Simulation summary

Calculations on Zn replacing Y (Zn_Y) in cubic Y2O3 (charge -2, spin 1/2, on the Y site with 6 O at a mean 2.28 Å, about C1 symmetry, nucleus: Y with 6 O at 2.25 to 2.35 Å, 3.17 Å from the atom with the most spin) with DFT-HSE06 (remark: this charge is never the stable one) yield a net spin on the atom (in its Voronoi cell) of 0.080 electrons, a net s spin on the atom (in its PAW sphere) of 0.005 electrons, a net p spin on the atom (in its PAW sphere) of 0.016 electrons, a net d spin on the atom (in its PAW sphere) of 0.040 electrons and a net f spin on the atom (in its PAW sphere) of 0.005 electrons. With DFT-r2SCAN, we obtain for CuAl2 (I4/mcm) (C16 structure, in tension along [110], other stresses relaxed) (remark: the structure may change to another form before the highest stress; past the first instability in r2SCAN) a strain energy (at 27.5% tensile strain) of 255.2 meV/atom. With DFT (LDA), we obtain for the anatase polymorph of TiO2 with 1 In and 1 Sb incorporated substitutionally at Ti sites for every 16 formula units (most favorable arrangement found, cell and ions relaxed, space group Pm, axes referred to ideal anatase, a ≤ b) (remark: the same calculation in PBEsol on the r2SCAN+rVV10 structure missed its lab check) an optical permittivity along a of 6.43, an optical permittivity along b of 6.30 and an optical permittivity along c of 5.91. With r2SCAN on HSE06 geometries, we obtain for interstitial Ca in diamond cubic Si (Fd-3m) (charge 0, spin 1, about C3v symmetry, nucleus: Si with 4 Si at 2.35 to 2.36 Å, 5.97 Å from the atom with the most spin, mean of 6 alike) (remark: probably depends on the cell's size; the isotropic part lacks core polarization) an isotropic ²⁹Si hyperfine coupling a of -9.86 MHz and an axial ²⁹Si hyperfine coupling b (A∥ = a + 2b) of -0.24 MHz.